We ran DFT-r2SCAN on the Bi4Ta2O11(010) surface in P-1, no. 2 (outermost layer BiO, subsurface O) and found that its O surface-atom displacement along the outward normal, referenced to the slab center is -0.07 Å and its Bi surface-atom displacement along the outward normal, referenced to the slab center is -0.27 Å.
We ran r²SCAN+rVV10 on the Mg2Cd3Se5(001) surface in I-4m2, no. 119 (outermost layer a half-occupied layer of Cd, subsurface Se, Mg, Se, Cd, Se and Mg, from the bulk band edges) and found that its ionization potential (IP) is 5.98 eV.
We ran DFT-HSE06 on Si_C in 3C-SiC in F-43m, no. 216 and found that its no-phonon line energy for electron trapping by the defect in charge state +1 is 1.85 eV, its lattice reorganization energy λ (e⁻ capture, initial q = +1) is 0.41 eV, its avg. phonon energy (e⁻ capture at q = +1) is 85 meV, its lower bound on the Huang–Rhys factor S for electron capture in charge state +1 is 4.8, its classical electron capture barrier ΔEb (initial charge +1) is 1.28 eV and its luminescence peak if a centre of charge +1 captures an electron radiatively is 1.44 eV.
We ran DFT-r2SCAN on the V3CP(001) surface in Cmcm, no. 63 (outermost layer VP, subsurface V) and found that its work function φ is 3.83 eV.
When the AgSbSe2F6(100) surface in C2/c, no. 15 (outermost layer Se, subsurface F, from the bulk band edges) is calculated with DFT-r2SCAN, the electron affinity χ is 4.02 eV.
When Sn_In in In3AlO6 in R-3, no. 148 (growth conditions most conducive to defect formation) is calculated with r²SCAN with HSE06 band edges (remark: further charges may be stable), the formation energy with the Fermi level at midgap is -1.22 eV.
We ran DFT-r2SCAN on dilute O_N in zeta-Mn2N in Pbcn, no. 60 and found that its solution energy E_sol at solute saturation is 0.81 eV and its volume difference relative to the pure host is 3.9 Å³ per solute atom.
We ran DFT-r2SCAN on the (011) surface of Ba2Pt2Ag in Immm (ending in half a plane of Ag over Pt) and found that its half the trace of the surface stress tensor (tensile positive) is 0.7 N/m.
We ran DFT-HSE06 on La on Ca's site next to Na on Ca's site in CaF2 in Fm-3m and found that its E(+1/0) - E_VBM is 0.82 eV, its E_CBM - E(+1/0) is 8.63 eV, its E(0/-1) - E_VBM is 9.10 eV and its E_CBM - E(0/-1) is 0.35 eV.
We ran DFT-r2SCAN on the (111) surface of MgCu2 in Fd-3m (ending in half a plane of Mg over Cu) and found that its work function φ is 3.88 eV.
We ran r²SCAN with HSE06 band edges on Te on Sn's site in SrSnTeO6 in P312 (remark: further charges may be stable) and found that its zero-phonon line for hole capture in charge state 0 is 2.71 eV, its reorganization energy for hole capture by the q = 0 defect is 1.25 eV, its ⟨ħω⟩ (h⁺ capture, initial q = 0) is 56 meV, its classical hole capture barrier (q = 0) is 0.42 eV, its luminescence band maximum for radiative capture of a hole by the defect with charge 0 is 1.46 eV and its emission FWHM at room temperature for hole capture in charge state 0 is 0.70 eV.
When In on Zn's site in ZnTe in P63mc (site 2b at 1/3 2/3 0.75) is calculated with DD-RSH-CAM, the E(+1/-1) - E_VBM is 2.04 eV and the E_CBM - E(+1/-1) is 0.77 eV.
When V_S[0] in FeTi4S8 in C2/m, no. 12 (Wyckoff 4i, x = 0.46, y = 0, z = 0.67, sulfur-rich growth) is calculated with DFT-r2SCAN, the formation enthalpy is 2.48 eV.
When a dilute Nb dopant in CoPt3 in Pm-3m, no. 221 is calculated with DFT-r2SCAN (remark: it replaces Co), the solution energy E_sol at solute saturation is 0.38 eV and the volume difference relative to the pure host is 5.3 Å³ per solute atom.
We ran r²SCAN+U on the TbFe3(BO3)4(11-23) surface in R32, no. 155 (outermost layer O, subsurface 2 O, from the bulk band edges) (remark: 4f levels left out) and found that its electron affinity χ is 4.32 eV.
When the Al5C3N(11-20) surface in P63mc, no. 186 (outermost layer Al5C3N, subsurface Al5C3N) is calculated with DFT-r2SCAN, the surface energy σ is 1.85 J/m2.